Computed values

formula; symmetry; functional; κL along a at 300 K (BTE, r2SCAN) [W/m·K]; BTE-calculated b-direction phonon thermal conductivity κph at 300 K in r2SCAN [W/m·K]; c-axis lattice thermal conductivity at 300 K from the Boltzmann transport equation with r2SCAN [W/m·K]; cutoff MFP giving half of the total lattice thermal conductivity at 300 K by the BTE with the r2SCAN meta-GGA [nm]; κL (avg., isotopically pure, 300 K, r2SCAN-BTE) [W/m·K]; four-phonon scattering rate of heat-carrying phonons normalized to their total rate at 300 K (Boltzmann equation, r2SCAN functional) [%]
tetragonal Al4SnSb2Se; I-42m; r2SCAN+rVV10; 21.36; 21.36; 18.25; 286.4; 20.96; 11.9